compound	space group	case	theory	remark	result
SF6 on the chlorinated rutile TiO2(110) surface carrying 2.6 terminal and 2.6 bridging Cl atoms per nm²	-	coverage 0.87 per nm², intact	r2SCAN+rVV10	-	shortest bond length between an F atom of the adsorbate and an Ti atom of the surface 2.60 Å; largest S-F bond length change, adsorbed minus free molecule 0.039 Å
amorphous InGaZnO4 (a-InGaZnO4)	-	O atom (bonded to 2 In, 1 Ga and 1 Zn at 1.84 to 2.30 Å), defect-free, quenched sample 2	r2SCAN with semicore states	such values missed their lab check; a learned potential made the glass; the sign means little, as η is near 1	C_Q(¹⁷O) -3.05 MHz
boron nitride	F-43m	H_i defect, charge 0, spin 1/2, about C3v symmetry, nucleus: B with 4 N at 1.56 to 1.58 Å, 2.59 Å from the atom with the most spin, mean of 6 alike	DFT-HSE06	in a test radical the isotropic part was over 25% off the all-electron value	isotropic component of the boron-11 hyperfine interaction 4.11 MHz; axial part b of the boron-11 hyperfine tensor (where A∥ = a + 2b) 0.95 MHz
surface reaction PH(ads) → H(ads) + P(ads) on Si-terminated CoSi2(111)	-	-	harmonic transition-state theory on rev-vdW-DF2	this method missed its lab check on barriers	log10(kf/s⁻¹) at 200 °C 7.2; log10(kf/s⁻¹) at 300 °C 8.3; log10(kf/s⁻¹) at 400 °C 9.0; log10 of the reverse rate constant in s⁻¹ at 300 °C, per site at unit coverages 7.5
amorphous In-Ga-O with In:Ga = 3:1	-	O atom (neighbours In at 2.04 Å (which has 4 O), In at 2.07 Å (5 O), In at 2.07 Å (5 O); 2.55 Å from the defect) at an O vacancy holding one H (charge +1; as H on metal; the missing O was bonded to 2 In and 1 Ga; nearest metals Ga at 1.8 Å, In at 2.6 Å, In at 2.6 Å, Ga at 2.9 Å and In at 3.6 Å)	LAK ΔSCF on r2SCAN geometries	not checked against measurements; a learned potential made the glass; without the cell's charged background, about 0.2 eV higher per unit of positive charge	ΔEB(O 1s) with respect to the pristine-film O average 0.13 eV
(2×1) reconstruction of clean Si(001)	-	band of the Si-H stretch of SiH2 bonded to C and Ge (2 modes per cell) at the reacting site after the step SiH3CH3(g) → SiH2CH3* + H* (at the two atoms of one dimer (bare Si and bare Ge)), 2.4 nm² cell	DFT-PBEsol	not checked against measurements; the product may have lower forms	out-of-plane IR intensity per cell 19 km/mol
gaseous MoCp(CO)3	-	name: tricarbonyl(cyclopentadienyl)molybdenum	ωB97M-V//ωB97X-D3(BJ)	spin-contaminated	IP_vert 7.64 eV
substitutional S at the Co site 3.0 Å below the Co/Si-terminated CoSi(100) surface	-	S relaxes off the site	RPBE on rescaled rev-vdW-DF2 geometries	the same calculation in rev-vdW-DF2 missed its lab check on pure metals; the clean slab may be magnetic	substitution energy E_sub with μ_S = E(H2S) − E(H2) in the gas phase and μ_Co from FM bulk Co 3.89 eV
beryllium–iron neutral-atom pair in isolation	-	lowest electronic state found, classical scattering by the repulsive part of the potential, by centre-of-mass energy	scalar-relativistic CCSD(T)	not checked against measurements; less sure, as one determinant describes the pair poorly	diffusion cross-section Q⁽¹⁾ at E = 100 eV 1.64 Å²; diffusion cross-section Q⁽¹⁾ at E = 300 eV 0.881 Å²; diffusion cross-section Q⁽¹⁾ at E = 1000 eV 0.366 Å²; diffusion cross-section Q⁽¹⁾ at E = 3000 eV 0.145 Å²
the aqueous cleavage of the Ga-P bond of Ga(OH)2(H2O)-PH2 (a cluster model of GaP) by HCl	-	3 further explicit waters, etchant at 1 mol/L, its parts already together, a path on which the metal first binds the new group	ωB97M-V/SMD//B3LYP-D4	this method missed its lab check; in ωB97M-V/SMD it lies below a neighboring minimum, so is no barrier from that side; includes the metal's uptake of water; the metal may hold too few waters	Gibbs energy ΔG of the Ga–P bond-breaking transition state TS3 at 25 °C referenced to infinitely separated reactants -37.3 kJ mol⁻¹
adsorbate-free RuO2(110)	-	etch step HCl(g) → Cl (on 1 Ru) + H (on 1 O) (HCl splitting its H-Cl bond, starting over Ru and O), 1.18 nm² cell	r2SCAN+rVV10	r2SCAN+rVV10's magnetism here may be an artefact	difference in zero-point vibrational energy between the product and the separated reactants 0.17 eV
amorphous Ga2O3 (a-Ga2O3)	-	O atom (bonded to 3 Ga; to 4 Ga without the defect; 2.45 Å from the defect) at interstitial H (charge -1; as H on metal; nearest metals Ga at 1.6 Å, Ga at 1.7 Å, Ga at 2.5 Å, Ga at 2.6 Å and Ga at 3.2 Å)	HSE06 on r2SCAN geometries	such values missed their lab check; a learned potential made the glass; usually not the lowest form at this charge	C_Q(¹⁷O) 4.46 MHz
Ru(0001), with a quarter layer of O in hcp hollows (2×2)	-	C atom (bonded to 2 H and 2 C; one of 2 alike) of intact adsorbed tricarbonyl(1,3-cyclohexadiene)ruthenium, coverage 0.99 per nm²	r2SCAN on r2SCAN+rVV10 geometries	-	ground-state q_Bader(C) 0.04 e; final-state Bader charge of C, including the core-hole charge -1.06 e; gain in QTAIM electron population of the adsorbate due to the core hole (exaggerates the charge transfer) 0.75
gas-phase dissociative ionization e⁻ + OPh → Ph⁺ + O + 2 e⁻	-	parent molecule: phenoxyl radical	PBE0-D3(BJ)//ωB97X-D3(BJ)	not checked against measurements	thermochemical threshold Eth(0 K) 13.69 eV
hydroxylated (101) face of α-cristobalite SiO2 with 4.9 OH nm⁻² present as single silanols	-	band of the antisymmetric Hf-Cl stretch of Cl bonded to Hf (the lower in wavenumber of 2 such; one mode per cell) at the reacting site after the step Hf-O-H* + HfCl4 → Hf-O-HfCl3* + HCl (earlier: HfCl4 binds at O-H and loses Cl as HCl, then H2O replaces the grafted group's Cl with OH, releasing HCl (three times)), 1.6 nm² cell	rev-vdW-DF2	the product may have lower forms	mean internuclear distance r of the bonds taking part in the stretch 2.411 Å
gas-phase reaction BMe2(OCH2CF3) → BMe2 + OCH2CF3	-	-	ωB97M(2)//PBE0-D3(BJ)	not checked against measurements	bond dissociation enthalpy at 298 K 581.5 kJ mol⁻¹